DFT results

HfNb<sub>3</sub>C<sub>4</sub> in #221 by DFT-HSE06 (remark: doubtful: it includes the strain energy of another functional's geometry) → heat of formation -0.77 eV/atom